First-principles data

formula & space group & system & functional & share of the heat-carrying phonons' scattering that is by four-phonon collisions at 50 K by the Boltzmann equation in HSE06 [%] & free path beyond which half of the heat is carried at 50 K by the Boltzmann equation in HSE06 [nm] \\
\hline
SnV3O9 & Cc & temperature: 50 & HSE06 & 18.8 & 246.8 \\